Crystal, System, Theory, Remark, Stable charge state at the a-Y₂O₃ VBM [e], Defect charge state with the Fermi level at the conduction band edge of amorphous Y₂O₃ [e]
an O vacancy near the interface of amorphous Y2O3 on amorphous SiO2, "3.0 Å into the amorphous SiO2 from interface 1, at a site bonded to 2 Si", TASK, one site in one model; shallow levels aren't counted; a nearby site is lower; a lower state of another sort isn't counted; includes a wider rearrangement of the stack, 2, 0.00